Calculated properties

Ti [P6/mmm], Si substituting for Ti (11-fold site), 1 in 36 | PBEsol | density of states within about 0.4 eV of the Fermi energy: 1.154 states/eV per atom
orthorhombic Hf5TaRu6 [Immm, No. 71] | SCAN+rVV10 | density of states within about 0.4 eV of the Fermi energy: 0.457 states/eV per atom
monoclinic LaSe2(001) slab [P21/c, No. 14], d_slab = 12.6 Å | PBEsol | E_vac − E_VBM: 4.63 eV
tetragonal Ta3Al2 [P4/mbm, No. 127] | r²SCAN | volume: 16.8 Å3/atom
In5Ge, (010) film, about 8 Å thick, with Al for the outermost In | r²SCAN | density of states within about 0.2 eV of the Fermi energy: 0.488 states/eV per atom
Hf2ZrN2 [R3m] | PET-OMat-S (machine-learned potential) | incompressibility: 177 GPa
NiCu4 [I4/mmm], (101) surface, 9.9 Å film | vdW-DF-cx | workfunction: 4.41 eV
rhombohedral Ag5PdAl9 [R3, No. 146] | HSE06 | density of states within about 0.4 eV of the Fermi energy: 0.235 states/eV per atom | Ag2Al3–Pd2Al3 mixing energy (P-3m1 endmembers as reference): -14.25 meV/atom
tetragonal Mg3TiNi4 [P4/mmm, No. 123] | PET-OMat-S (machine-learned potential) | E_form: -0.24 eV/atom
tetragonal CsK4CuO2Se [P4/mmm, No. 123], As_O defect, on 1 of 8 sublattice sites | SevenNet-l3i5 (machine-learned potential) | substitution energy: 3.99 eV
monoclinic Ge5Te6(110) slab [C2/m, No. 12], d_slab = 5.8 Å | HSE06 (remark: doubtful: the cells may differ in a second way, such as a distortion that only some of them made, so their differences needn't come from the stated change) | calculated electronic band gap: 0.00 eV
orthorhombic BaNb2O6(100) slab [Pbam, No. 55], d_slab = 12.1 Å | r2SCAN+D3(BJ)-ATM | E_vac − E_VBM: 6.14 eV
Au7InSn2Sb2 [Fmmm], Ag substituting for Au (6-fold site), 1 in 14 | rev-vdW-DF2 | density of states within about 0.4 eV of the Fermi energy: 0.444 states/eV per atom
orthorhombic Rh3Zn2Al [Cmmm, No. 65] | PBEsol | ΘD (elastic): 444.1 K
tetragonal Y2VPO8 [I-4m2, No. 119], Sb_P defect, on 1 of 4 sublattice sites | r2SCAN+D3(BJ) | substitution energy: 5.24 eV
hexagonal Ni2Ge [P63/mmc, No. 194], Ga_Ge defect, on 1 of 12 sublattice sites | r²SCAN | density of states within about 0.4 eV of the Fermi energy: 0.554 states/eV per atom
hexagonal ZnTe [P6422, No. 181], Ni_Zn defect, on 1 of 12 sublattice sites | MS-PBEl (remark: doubtful: it includes the strain energy of another functional's geometry) | substitution energy: 1.12 eV
Ba3AlSn2O9 [P-3m1], neutral Ba vacancy (site 1 of 2), 30-atom cell | r²SCAN | density of states within about 0.4 eV of the Fermi energy: 0.746 states/eV per atom
monoclinic Ga4Al2N5P [Cm, No. 8], neutral V_Ga defect (site 3 of 4), 36 atoms per supercell | PBEsol+SOC | largest local magnetic moment (spin contribution): 0.333 μB | maximum magnitude of the site-projected orbital moment: 0.000 μB
hexagonal AuCoO2 [P63/mmc, No. 194] | HSE06 | calculated electronic band gap: 1.44 eV
trigonal TiTaSi [P31m, No. 157], Ge_Si defect (6-fold site), on 1 of 9 sublattice sites | HSE06 | substitution energy: 0.47 eV
orthorhombic Sc2InN3 [Pmmn, No. 59] | PBEsol | volume: 11.6 Å3/atom
tetragonal ordered Mg0.5Zn0.5Rh2Ga [P4/mmm, No. 123], neutral Rh_Zn defect, 32 atoms per supercell | EV93 | density of states within about 0.4 eV of the Fermi energy: 0.438 states/eV per atom
orthorhombic Mg2NiGa3 [Cmcm, No. 63] | PBEsol | wavenumber of the lowest-lying optical phonon at the Brillouin zone centre (negative if imaginary): 58.95 cm^-1
trigonal Ti2AgAl3 [P3m1, No. 156] | PBEsol | density of states within about 0.4 eV of the Fermi energy: 0.706 states/eV per atom
Ti4C2O [C2/m] | HSE06 | density of states within about 0.2 eV of the Fermi energy: 0.288 states/eV per atom
tetragonal Ba2In3Ga4Sn [P-4m2, No. 115], neutral Ga_i defect, 30 atoms per supercell | r²SCAN | maximum change in position of a host atom: 1.131 angstrom
rhombohedral Cs4KCuBi2 [R-3m, No. 166] | PET-OMat-S (machine-learned potential) | incompressibility: 11 GPa
rhombohedral Ti4VC2N3 [R3m, No. 160], Sn_Ti defect (site 1 of 4), on 1 of 16 sublattice sites | r²SCAN | density of states within about 0.4 eV of the Fermi energy: 0.382 states/eV per atom
tetragonal Na3SbS4(001) slab, d_slab = 10.8 Å | PBEsol | γ_surf: 0.27 J/m²
trigonal Zr3S4Se2 [P-3m1, No. 164], neutral V_S defect (site 1 of 2), 36 atoms per supercell | rVV10 (remark: doubtful: the moment doesn't fit the electron count, so bands are partly filled on this k-mesh) | net magnetic moment of the simulation cell (spin only): 1.847 μB | largest local magnetic moment (spin contribution): 0.234 μB
PdAu12Ag3 [P4/mmm], neutral H interstitial, 32-atom cell, from the pure elements | PBEsol | formation enthalpy: 0.45 eV